{"formula": "Nb5RuGe2", "sg": "P-4m2", "xc": "r2SCAN+D3(BJ)-ATM", "electronic density of states near the Fermi level (within about 0.4 eV) [states/eV per atom]": 0.490}
{"formula": "Hf3Nb3Sn2", "sg": "R32", "case": "1 + 1 superlattice", "xc": "HSEsol", "electronic density of states near the Fermi level (within about 0.4 eV) [states/eV per atom]": 0.903}